First-principles data

According to DFT-r2SCAN, an O atom (bonded to 3 Ga at 1.86 to 1.91 Å) in amorphous InGaZnO4 (cooled at 270 K/ps) (defect-free, quenched sample 2) (remark: such values missed their lab check; a learned potential made the glass) has a NQCC C_Q for ¹⁷O of 5.29 MHz and an electric-field-gradient (EFG) asymmetry η of 0.53.